At the DFT-r2SCAN level, a (101̄1)-oriented surface of Al₃Ti₄ [P6/mmm] shows a work function of 3.99 eV.
According to DFT-r2SCAN, a (112)-oriented surface of CuMn₂Sr₂As₂O₂ [I4̄m2] has a work function of 4.19 eV.
At the DFT-r2SCAN level, the (401) surface of Sc5HfC4 [C2/m] shows a work function of 3.27 eV.
At the DFT-r2SCAN level, a (100)-oriented surface of Mo₄InO₆ [P4/mbm] shows a work function of 5.34 eV.
At the DFT-r2SCAN level, a (110)-oriented surface of HfAg₃Te₄ [P4̄3m] shows a work function of 5.19 eV.
According to r2SCAN+rVV10, a (001)-oriented surface of orthorhombic MnBiO₃ has a work function of 4.37 eV.
At the DFT-r2SCAN level, a (121)-oriented surface of Fe₅DyB₂ [Immm] shows a work function of 4.09 eV.
According to DFT-r2SCAN, a (151)-oriented surface of Y₃Ge₇ [Cmmm] has a work function of 3.84 eV.
At the DFT-r2SCAN level, a (114)-oriented surface of Cu₄Ca₃Si₄ [Immm] shows a work function of 3.83 eV.
According to DFT-r2SCAN, the (411) surface of V8Ni [I4/mmm] (no spin) has a work function of 4.30 eV.
At the DFT-r2SCAN level, the (310) surface of Nb3Al2 [P4/mbm] shows a work function of 4.17 eV.
At the DFT-r2SCAN level, a (110)-oriented surface of CrYB₄ [Pbam] shows a work function of 3.71 eV.
At the r2SCAN+rVV10 level, a (0001)-oriented surface of Hf₂Sc₃Sb₃ [P6₃/mcm] shows a work function of 3.24 eV.
According to r2SCAN+rVV10, a (101̄0)-oriented surface of W₂N [P6₃/mmc] has a work function of 4.98 eV.
According to DFT-r2SCAN, a (0001)-oriented surface of Y₈C₃N [R3̄m] has a work function of 3.74 eV.
According to DFT-r2SCAN, a (201)-oriented surface of RuNbB [Pmma] has a work function of 4.46 eV.